Computed values

An O interstitial paired with In-site Hf in InGaZnO₄ (IGZO) [No. 10] (Ga and Zn ordered in rows, charge -1, on the O site with 1 Zn at 1.98 Å and 3 In at 2.15 to 2.17 Å and the In site with 6 O at 2.15 to 2.21 Å, atom: Hf with 7 O at 2.04 to 2.26 Å, part of the defect) was studied in r2SCAN ΔSCF (remark: such values missed their lab check, which had only other elements; the frozen core may make Hf's shifts 10 to 20% too large), where its ΔE_B(Hf 4f) relative to Hf_Ga (q = +1) equals -0.71 eV, its initial-state Hf 4f binding-energy shift with respect to the Hf_Ga defect with charge +1 equals -0.60 eV and its final-state contribution to the Hf 4f core-level shift relative to Hf on the Ga site in charge state +1 equals -0.11 eV.

gaseous InMe2(NH2)⁻ (doublet, anion of: amidodimethylindium) was studied in ωB97X-D3(BJ), where its In partial atomic charge (Hirshfeld) equals 0.10 e, its Hirshfeld charge on each CH3 ligand equals -0.35 e, its Hirshfeld group charge q(NH2) of the amido ligand equals -0.40 e, its Hirshfeld ρ_s(In) equals 0.71, its Hirshfeld spin population ρ_spin of each coordinated methyl group equals 0.1 and its Hirshfeld N_α − N_β for the amido ligand equals 0.09.